First-principles data

Within r2SCAN, against HSE06's band edges, the point defect $\mathrm{Si_{P}}$ in Al$_{3}$InP$_{4}$ in #215 is found to have a position of the defect's donor level below E$_{CBM}$ of 2.22 eV, a deepest defect transition level, from the nearer of the VBM and CBM of 0.77 eV, an acceptor ionisation energy (E$_{A}$ − E$_{V}$) of 0.77 eV, a classical energy barrier to non-radiative capture at the defect of 1.96 eV and an acceptor-related emission peak energy of 1.39 eV.
Within r2SCAN+rVV10, against HSE06's band edges, the point defect $\mathrm{Si_{Se}}$ in Mg$_{5}$Te$_{4}$Se in #156 is found to have a position of the defect's donor level below E$_{CBM}$ of 2.01 eV, an acceptor ionisation energy (E$_{A}$ − E$_{V}$) of 1.34 eV and a deepest defect transition level, from the nearer of the VBM and CBM of 1.34 eV.
Within r2SCAN, against HSE06's band edges, the point defect $\mathrm{H_{i}}$ in Sc$_{6}$Ba$_{5}$O$_{14}$ in #36 is found to have a position of the defect's donor level below E$_{CBM}$ of 1.91 eV, an acceptor ionisation energy (E$_{A}$ − E$_{V}$) of 3.15 eV, a deepest defect transition level, from the nearer of the VBM and CBM of 1.91 eV and a defect formation energy of the +1 hydrogen interstitial at the valence band edge with respect to gaseous H$_{2}$ of -2.01 eV.
Within r2SCAN+rVV10, against HSE06's band edges, a vanadium dopant on a Te site in TaTeCl$_{9}$ in #15 is found to have a position of the defect's donor level below E$_{CBM}$ of 2.66 eV, an acceptor ionisation energy (E$_{A}$ − E$_{V}$) of 2.75 eV and a deepest defect transition level, from the nearer of the VBM and CBM of 1.07 eV.
Within r2SCAN, against HSE06's band edges, the point defect $\mathrm{Na_{i}}$ in Zr$_{2}$Lu$_{2}$O$_{7}$ in #12 is found to have a position of the defect's donor level below E$_{CBM}$ of 0.55 eV, a deepest defect transition level, from the nearer of the VBM and CBM of 0.55 eV and an acceptor ionisation energy (E$_{A}$ − E$_{V}$) of 5.41 eV.
Within a hydrogen-like model (on r2SCAN+rVV10's band mass), the point defect $\mathrm{K_{i}}$ in BeHg$_{4}$Se$_{5}$ in #82 (remark: a hydrogen-like estimate) is found to have a position of the defect's donor level below E$_{CBM}$ of 0.00 eV and a deepest defect transition level, from the nearer of the VBM and CBM of 0.00 eV.
Sb on S's site in rock-salt MgS in Fm-3m was studied in r2SCAN, against HSE06's band edges, where its position of the defect's donor level below E$_{CBM}$ equals 2.40 eV, its defect-related photoluminescence (PL) peak energy equals 1.33 eV and its classical energy barrier to non-radiative capture at the defect equals 0.76 eV.
The point defect $\mathrm{Si_{Ti}}$ in Ti$_{3}$Sr$_{4}$O$_{10}$ in #139 was studied in r2SCAN, against HSE06's band edges, where its position of the defect's donor level below E$_{CBM}$ equals 2.58 eV and its deepest defect transition level, from the nearer of the VBM and CBM equals 0.78 eV.
Within r2SCAN, against HSE06's band edges, interstitial Ni in InGa7As8 in F-43m is found to have a position of the defect's donor level below E$_{CBM}$ of 0.74 eV and a deepest defect transition level, from the nearer of the VBM and CBM of 0.31 eV.
Within r2SCAN+rVV10, against HSE06's band edges, a vanadium dopant on a Si site in dehydroxylated pyrophyllite (Al$_{2}$Si$_{4}$O$_{11}$) in #2 is found to have a position of the defect's donor level below E$_{CBM}$ of 4.39 eV, an acceptor ionisation energy (E$_{A}$ − E$_{V}$) of 3.59 eV and a deepest defect transition level, from the nearer of the VBM and CBM of 2.53 eV.
Within r2SCAN, against HSE06's band edges, Sn on Bi's site in Bi2Ti4O11 in C2/c is found to have a position of the defect's donor level below E$_{CBM}$ of 1.57 eV, an acceptor ionisation energy (E$_{A}$ − E$_{V}$) of 2.03 eV and a deepest defect transition level, from the nearer of the VBM and CBM of 1.57 eV.
The point defect $\mathrm{N_{O}}$ in Bi$_{2}$Ge$_{3}$O$_{9}$ in #176 was studied in r2SCAN, against HSE06's band edges, where its position of the defect's donor level below E$_{CBM}$ equals 4.38 eV, its deepest defect transition level, from the nearer of the VBM and CBM equals 1.61 eV and its dopant acceptor level above the VBM equals 1.61 eV.